Simulation summary

Within HSE06, cubic MgAg4Sn in F-43m (in the MgCu4Sn lattice) is found to have a lowest optical-branch frequency at the BZ center (negative for an imaginary mode) of -98.41 cm⁻¹. Within GGA-PBEsol, orthorhombic Ru3AuAl4 in Pmmm is found to have a formation energy of -0.66 eV/atom. Within rev-vdW-DF2, cubic LaYInAl in F-43m is found to have a formation energy of -0.45 eV/atom. Within r²SCAN, cubic LiYAuTl in F-43m is found to have a V/N of 20.2 Å³ per atom.